DFT results

intermetallic TaPt (Cmcm, no. 63) (+3% (010) biaxial strain, out-of-plane dimension fixed) was studied in PBEsol, where its average DOS within approximately ±0.2 eV of the Fermi level equals 0.914 states/eV per atom, its mean magnitude of the group velocity on the Fermi surface equals 3.250 10⁵ m/s, its elastic strain energy equals 47.62 meV/atom and its mean in-plane normal stress in the tension-positive convention equals 14.41 GPa.
K$_{3}$Rb$_{3}$OSe$_{2}$ (Fmm2, no. 42) was studied in r2SCAN+D3(BJ)-ATM, where its mean atomic volume equals 30.4 Å³ per atom.
the barium copper telluride BaCu$_{2}$Te$_{2}$ (P-3m1, no. 164) was studied in AM05, where its calculated bandgap energy equals 0.64 eV.
the gallium niobium oxide GaNbO$_{4}$ (C2/m, no. 12) was studied in PBEsol, where its lowest optical phonon frequency at Γ (imaginary shown as negative) equals 106.7 1/cm, its directionally averaged lattice thermal conductivity κ$_{L}$ at room temperature equals 8.555 W/(m K) and its mean κ$_{lat}$ of the monoisotopic crystal at room temperature equals 8.570 W/(m K).